Calculated properties

crystal & space group & system & functional & work function φ [eV] \\
\hline
TaW$_5$Mo (010) & Fmm2 & slab thickness = 11.2 Å & DFT (PBEsol) & 4.83 \\
BaLaNi$_2$As$_2$ (11$\bar{2}$0) & P$\bar{3}$m1 & slab thickness = 8.2 Å & HSE06 hybrid DFT & 3.45 \\
Pd$_3$AuSn$_2$Sb$_6$ (0001) & R$\bar{3}$ & slab thickness = 11.3 Å & r2SCAN meta-GGA & 4.38 \\
ScMo2Al4 & I4/mmm & (101) surface, 8.2 Å film & DFT-LDA & 4.69 \\